First-principles data

formula & case & method & remark & result \\
\hline
amorphous phase of InGaZnO4 (3 K/ps quench) & O atom (bonded to 2 In and 1 Ga at 1.83 to 2.12 Å), pristine, quenched model 7 & r²SCAN & such values missed their lab check; a learned potential made the glass & ¹⁷O C_Q 5.26 MHz; asymmetry ηQ of the quadrupole coupling tensor 0.22 \\
α-cristobalite SiO2(101) surface with a single-silanol density of 4.9 nm⁻² & reaction O-SiMe2(NMe2)* + O3 → O-SiMe2(NMeCH2-OOOH)* (oxidant's insertion; following O-H* + SiMe2(NMe2)2 → O-SiMe2(NMe2)* + HNMe2; the grafted Si is bonded to one O of the surface), 1.63 nm² supercell & RPBE//r²SCAN+rVV10 & not checked against measurements; the surface has already gained unpaired spins & adsorption energy before reaction (negative if bound) -0.09 eV \\